First-principles data

Task: estimate the r2SCAN meta-GGA result for a neutral He_i center in chromium silver sulfide Cr2AgS4 [I4_1/amd, no. 141] (supercell of 28 atoms) (remark: doubtful: the cell, or its vacuum, may be too small for this result).
Answer: density of states within about 0.4 eV of the Fermi energy 0.260 states/eV per atom, spin polarization ratio near the Fermi energy 76.21 % and total magnetization of the cell 22 μB

Task: estimate the DFT-LDA result for Hf3N [P6322].
Answer: density of states within about 0.4 eV of the Fermi energy 0.567 states/eV per atom

Task: estimate the HSE06 hybrid DFT result for the barium lanthanum bismuth selenide Ba7LaBi2Se4 [Pm, no. 6] (closely spaced dopants).
Answer: density of states within about 0.4 eV of the Fermi energy 0.570 states/eV per atom

Task: estimate the MS1 result for a neutral V_Ni center (site 1 of 2) in magnesium copper nickel oxide Mg5CuNi2O8 [P4/mmm, no. 123] (supercell of 32 atoms).
Answer: density of states within about 0.4 eV of the Fermi energy 0.124 states/eV per atom, spin polarization ratio near the Fermi energy 14.42 %, total magnetization of the cell 4.896 μB and maximum site-projected spin moment 1.695 μB

Q: What does r2SCAN+D3(BJ)-ATM+SOC give for a Se_N center in Hf6N2O [P-31m, no. 162] (sublattice concentration 1/6)?
A: The density of states within about 0.4 eV of the Fermi energy is 0.553 states/eV per atom.

Task: estimate the HSE06 hybrid DFT result for an Al_B center in orthorhombic ruthenium diboride (sublattice concentration 1/16).
Answer: density of states within about 0.4 eV of the Fermi energy 0.157 states/eV per atom

Q: What does r2SCAN+SOC give for a neutral V_Ta center in tantalum ruthenium phosphide TaRuP [Pnma, no. 62] (supercell of 24 atoms)?
A: The density of states within about 0.4 eV of the Fermi energy is 0.462 states/eV per atom.

Q: What does vdW-DF2 give for an As_N center in titanium indium nitride Ti3InN [Cmmm, no. 65] (sublattice concentration 1/6)?
A: The density of states within about 0.4 eV of the Fermi energy is 0.747 states/eV per atom.

Q: What does DFT (PBEsol) give for a Ru_Co center in Ba-La-Co compound BaLa2Co [R3m, no. 160] (sublattice concentration 1/7)?
A: The density of states within about 0.4 eV of the Fermi energy is 1.021 states/eV per atom.

Task: estimate the BEEF-vdW result for a neutral Vac_Ti center in titanium vanadium nitride TiVN [P3m1, no. 156] (supercell of 27 atoms).
Answer: density of states within about 0.4 eV of the Fermi energy 0.672 states/eV per atom

Q: What does r2SCAN+SOC give for the lanthanum tin telluride La8Sn5Te [I-4, no. 82]?
A: The density of states within about 0.4 eV of the Fermi energy is 0.755 states/eV per atom.

Task: estimate the r2SCAN+SOC result for W2MoGe2Si4 [I4mm, no. 107].
Answer: density of states within about 0.4 eV of the Fermi energy 0.137 states/eV per atom

Task: estimate the r2SCAN meta-GGA result for an Y_La center in calcium lanthanum cobalt germanide CaLaCo4Ge4 [P4/mmm, no. 123] (sublattice concentration 1/4).
Answer: density of states within about 0.4 eV of the Fermi energy 0.614 states/eV per atom

Task: estimate the DFT-LDA result for Pb substituting for Sb in AgCuSb [P4/nmm] (1 in 8).
Answer: density of states within about 0.4 eV of the Fermi energy 0.315 states/eV per atom

Q: What does OFR2 give for a neutral V_Ni center in Fe-Ni compound Fe7Ni [I4/mmm, no. 139] (supercell of 32 atoms)?
A: The density of states within about 0.4 eV of the Fermi energy is 0.830 states/eV per atom, the spin polarization ratio near the Fermi energy is -29.52 %, the total magnetization of the cell is 74.95 μB and the maximum site-projected spin moment is 2.712 μB.

Q: What does TASK give for a neutral S vacancy (next to 2 Pt and 1 Ta) in TaPt2S2Se4 [Cm] (27-atom cell)?
A: The density of states within about 0.4 eV of the Fermi energy is 0.318 states/eV per atom.

Q: What does r2SCAN meta-GGA give for Ru substituting for Ti in α-Ti [P63/mmc] (1 in 36)?
A: The density of states within about 0.4 eV of the Fermi energy is 1.198 states/eV per atom.

Task: estimate the r2SCAN meta-GGA result for Ta4Nb3VW4Mo4 [Amm2, no. 38].
Answer: density of states within about 0.4 eV of the Fermi energy 0.728 states/eV per atom and enthalpy of mixing ΔH_mix from the Cmmm end members TaNbWMo and TaVWMo 7.254 meV/atom

Task: estimate the r2SCAN meta-GGA result for Cd substituting for Ga in LaYGa2 [P4/mmm] (1 in 16).
Answer: density of states within about 0.4 eV of the Fermi energy 0.538 states/eV per atom

Task: estimate the r2SCAN+rVV10 result for WNi2 [P6/mmm].
Answer: density of states within about 0.4 eV of the Fermi energy 0.971 states/eV per atom

Q: What does DFT (PBEsol) give for a neutral V_Cd center (site 1 of 2) in cadmium tin selenide Cd4SnSe5 [C2/m, no. 12] (supercell of 30 atoms)?
A: The density of states within about 0.4 eV of the Fermi energy is 0.229 states/eV per atom.

Task: estimate the HSE06 hybrid DFT result for a neutral F vacancy (site 1 of 3) in PtInF6 [P-1] (32-atom cell) (remark: doubtful: the average over energy may be far from the value at the Fermi level itself, and can even change the other way).
Answer: density of states within about 0.4 eV of the Fermi energy 0.110 states/eV per atom

Task: estimate the r2SCAN meta-GGA result for the Ti-Co-Al compound TiCoAl2 [P4/mmm, no. 123].
Answer: density of states within about 0.4 eV of the Fermi energy 0.679 states/eV per atom

Task: estimate the DFT (PBEsol) result for a Cd_Pd center in Mg-Pd-Au compound MgPd3Au3 [P6_3/m, no. 176] (sublattice concentration 1/12).
Answer: density of states within about 0.4 eV of the Fermi energy 0.357 states/eV per atom

Q: What does rev-vdW-DF2 give for a Sb_Se center (site 2 of 2) in niobium(IV) selenide (NbSe2) [P6_3/mmc, no. 194] (sublattice concentration 1/32)?
A: The density of states within about 0.4 eV of the Fermi energy is 0.642 states/eV per atom.

Task: estimate the DFT (PBEsol) result for a Rh_Ti center in rock-salt titanium(IV) carbide [Fm-3m, no. 225] (sublattice concentration 1/16).
Answer: density of states within about 0.4 eV of the Fermi energy 0.245 states/eV per atom

Q: What does r2SCAN+D3(BJ)-ATM give for a S_P center in Rh4SiP [R-3m, no. 166] (sublattice concentration 1/4)?
A: The density of states within about 0.4 eV of the Fermi energy is 0.450 states/eV per atom.

Q: What does OFR2 give for U2Ru2Sn [P4/mbm]?
A: The density of states within about 0.4 eV of the Fermi energy is 1.977 states/eV per atom.

Task: estimate the HSE06 hybrid DFT result for a Ta_Zr center in Zr2N2Te [P-3m1, no. 164] (sublattice concentration 1/12).
Answer: density of states within about 0.4 eV of the Fermi energy 0.100 states/eV per atom

Task: estimate the HISS result for a neutral Ga_Pt center in Sr-Pt-Ga compound SrPtGa6 [P4/mmm, no. 123] (supercell of 32 atoms) (remark: doubtful).
Answer: density of states within about 0.4 eV of the Fermi energy 0.206 states/eV per atom

Task: estimate the r2SCAN-L result for Nb3V3C4 [Amm2].
Answer: density of states within about 0.4 eV of the Fermi energy 0.530 states/eV per atom and enthalpy of mixing ΔH_mix from the P4/mbm end members Nb3C2 and V3C2 140.9 meV/atom

Q: What does HSE12s give for a neutral V_Ge center (12-fold site) in hafnium germanide Hf10Ge7 [P-31m, no. 162] (supercell of 34 atoms)?
A: The density of states within about 0.4 eV of the Fermi energy is 0.524 states/eV per atom.